Simulation summary

Within DFT-r2SCAN, a phosphorus atom occupying a selenium lattice site (P(Se)) in HfSe [#109] (substituted fraction x = 1/18) is found to have a length of lattice vector a of 3.546 Å, a cell parameter along the c axis of 12.28 Å, an average of the 6 shortest interatomic distances from the doping site of 2.640 Å and a ΔV/V (per-atom volumes) of -0.321 %.

SnZrS3Se [#8] was studied in r2SCAN+D3(BJ), where its length of lattice vector a equals 13.46 Å, its lattice parameter b equals 3.696 Å and its cell parameter along the c axis equals 6.490 Å.